We ran DFT-HSE06 on SrPdIn$_2$Ge (No. 107) and found that its calculated band gap is 0.0 eV. When C$_{10}$H$_{22}$CoN$_4$O$_{16}$P$_4$ (No. 2) is calculated with r2SCAN+U+rVV10 shifted to the HSE06 gap, the real part of the refractive index at 589 nm with the electric field 36° off the a axis is 1.58, the 589 nm refractive index for polarization 30° off the c-axis is 1.70 and the index of refraction at 589 nm along a principal axis tilted 47° from b is 1.72. When Ca2MgGeN (P4/mmm) is calculated with DFT-r2SCAN, the Ca 3d partial density of states at the Fermi level per eV per Ca atom is 0.21, the Ge 4s partial density of states at the Fermi level per eV per Ge atom is 0.009, the Ge 4p partial density of states at the Fermi level per eV per Ge atom is 1.03 and the N 2p partial density of states at the Fermi level per eV per N atom is 0.26. We ran r2SCAN+rVV10 shifted to the HSE06 gap on Hg2ReO5(OH) (Cm) and found that its direct absorption edge (α = 1 μm⁻¹) is 4.12 eV, its calculated absorption onset energy minus bandgap is 0.28 eV, its direct absorption edge (α = 10 μm⁻¹) is 4.88 eV, its direct absorption coefficient at 589 nm is 0.00 per μm and its ideal PCE at 0.5 μm absorber thickness (direct transitions only) is 0.0 %. When Ba$_9$Ca$_3$La$_4$Fe$_8$O$_{30}$ (No. 1) is calculated with r2SCAN+U shifted to the HSE06 gap, the real part of the refractive index at 589 nm with the electric field 3° off the a axis is 2.04, the index of refraction at 589 nm along a principal axis tilted 13° from b is 2.07 and the 589 nm refractive index for polarization 43° off the c-axis is 2.07. We ran DFT-r2SCAN on Lu$_6$IrO$_{12}$ (No. 148) and found that its energy offset ΔE to the next same-spin valence band is 0.00 eV. We ran r2SCAN+rVV10 on K$_3$Tl$_2$GaBr$_6$ (No. 12) and found that its splitting of the top two valence bands is 0.11 eV. When AgIn$_6$Sn$_2$ (No. 12) is calculated with DFT-r2SCAN, the intraband plasma frequency is 6.36 eV, the RMS Fermi velocity is 10.0 ×10⁵ m/s, the resistivity–mean free path product (ρλ) is 13.0 ×10⁻¹⁶ Ω m², the lowest free-carrier plasma energy is 5.23 eV, the maximum plasma energy ħω_p is 7.22 eV and the best-axis ρλ is 10.5 ×10⁻¹⁶ Ω m². When RbC$_2$AsO$_6$ (No. 15) is calculated with DFT-r2SCAN, the volume per atom is 16 Å³ per atom. When Zr2TiAg2 (Cmmm) is calculated with DFT-r2SCAN, the intraband plasma frequency is 3.08 eV, the RMS Fermi velocity is 3.52 ×10⁵ m/s, the resistivity–mean free path product (ρλ) is 20.4 ×10⁻¹⁶ Ω m², the lowest free-carrier plasma energy is 2.98 eV, the maximum plasma energy ħω_p is 3.26 eV and the best-axis ρλ is 19.0 ×10⁻¹⁶ Ω m². When RbKAs2P (Fmmm) is calculated with r2SCAN+rVV10, the As 4p orbital occupancy per atom is 3.7, the As 4p-band center vs. VBM (occupied states) is -2.94 eV, the P 3p orbital occupancy per atom is 3.8 and the P 3p-band center vs. VBM (occupied states) is -3.01 eV. When HfNbNiGe$_2$ (No. 12) is calculated with DFT-r2SCAN, the reflectance at a wavelength of 450 nm is 48 %, the reflectance at a wavelength of 550 nm is 50 %, the reflectance at a wavelength of 633 nm is 50 % and the reflectance at a wavelength of 650 nm is 50 %. When Ti$_{12}$AuGa$_3$ (No. 47) is calculated with DFT-r2SCAN, the elastic constant C$_{11}$ is 236 GPa, the elastic constant C$_{12}$ is 65.6 GPa, the elastic constant C$_{13}$ is 68.7 GPa, the elastic constant C$_{22}$ is 241 GPa, the elastic constant C$_{23}$ is 62.4 GPa and the elastic constant C$_{33}$ is 229 GPa. We ran DFT-r2SCAN on LiSrB$_3$S$_6$ (No. 9) and found that its K$_0$ is 26 GPa. When CuZnP$_2$O$_7$ (No. 2) is calculated with r2SCAN+U, the Néel point is 8.0 K, the mean-field ordering temperature is 14 K, the Weiss temperature is -13 K, the bandwidth of spin-wave excitations is 7.6 meV, the max. magnon speed is 5.5 km/s and the velocity of the slowest spin waves is 0.76 km/s. We ran DFT-r2SCAN on AgPdO$_3$ (No. 65) and found that its μ$_{0M}$ is 0.063 T and its spin polarization at the Fermi level is -18 %.